Computed values

Crystal & Space group & Method & Remark & ΔH_f [eV per atom] \\
\hline
Ge5Te6 & R-3m, #166 & rSCAN & doubtful: it includes the strain energy of another functional's geometry & -0.01 \\
TaV5C4 & P4/m, #83 & BLYP & doubtful: it includes the strain energy of another functional's geometry & -0.28 \\
Pt12Ni2Ru & I4/m, #87 & r2SCAN & doubtful: it includes the strain energy of another functional's geometry & -0.02 \\
Fe10CoNi & P-1 & HSE06 & - & -0.14 \\